{"compound": "orthorhombic Sr-Mg-Ga compound SrMg₃Ga", "space_group": "Cmcm", "method": "optB86b-vdW", "remark": "doubtful: it includes the strain energy of another functional's geometry", "SrGa₄–SrMg₄ mixing energy (I4/mmm endmembers as reference) [meV atom⁻¹]": -66.13}